Computed values

Calculations on kesterite Cu₂ZnGeTe₄ (-0.5% biaxial strain in the (001) plane) with r2SCAN meta-GGA yield a lattice constant a of 5.992 angstrom, a c lattice constant of 12.06 angstrom, a calculated density of 5.949 g/cm³, an average nearest-neighbor distance ⟨dNN⟩ of 2.576 angstrom, a d_min(Te–first shell) of 2.551 angstrom and a largest Te–ligand distance in the first coordination shell of 2.643 angstrom. Measurements on unstrained Cu2ZnGeTe4 (stannite, I-42m) find a density of 6.067 g/cm³ (300 K, X-ray).

With rVV10, we obtain for triclinic Te₂O₂I₇Br (space group #1) a lattice constant a of 8.027 angstrom, a cell length b of 8.138 angstrom, a c lattice constant of 8.301 angstrom, a calculated density of 4.604 g/cm³ and an average nearest-neighbor distance ⟨dNN⟩ of 2.524 angstrom.